clean anatase TiO₂(101), reaction AlCl3 → AlCl2* + Cl* (dissociative adsorption), 1.16 nm² surface cell by rev-vdW-DF2//r²SCAN+rVV10 (remark: r2SCAN+rVV10 missed its lab check on barriers) => activation energy from the adsorbed state 0.94 eV, ETS relative to the separated reactants -1.48 eV, reverse barrier 0.80 eV
3R-molybdenum(IV) sulfide (R3m), Br atom occupying a S lattice site (BrS), at the 3a Wyckoff position with 3 Mo nearest neighbours, average distance 2.40 Å by r²SCAN+rVV10 with HSE06 band edges (remark: this method missed its lab check) => highest stable charge q 1 e
Rh thermal ALD on Rh(100) (precursor: Rh(C5H5)(C2H4)2, reactant: H₂O), doses: 10 Pa for 2 s then 100 Pa for 10 s, with 5 s purges by a mean-field microkinetic model on optB88-vdW//rev-vdW-DF2 (worse than guessing on published processes) (remark: this model missed its lab check; the precursor already loosens a ligand as it lands; the model has no sink for the precursor's carbon, so any that stays limits growth; saturation is unsure, as dense layers rebuild the surface) => lower limit of the ALD temperature window (scanned from 50 to 400 °C) 200 °C
single S adatom on the Mo(100) surface by RPBE (remark: not checked against measurements) => E_ads (vs. isolated atom, negative = bound) -6.233 eV